GaLiCl4 [I-4] / DFT (r2SCAN) / D_calc: 2.24 g/cc / energy above the convex hull of competing phases: -45 meV/atom / E_coh per atom: 3.21 eV atom⁻¹